DFT results

* Ca2Zn3 (No. 71): r2SCAN meta-GGA electron-phonon coupling constant λ 0.393, electrons' mean free path at 300 K 7.569 nm
* MgCdZn3S5 (No. 160), under uniaxial strain of -2% in the [1-100] direction: r2SCAN meta-GGA lowest optical phonon at the zone centre (negative if imaginary) 34.97 cm⁻¹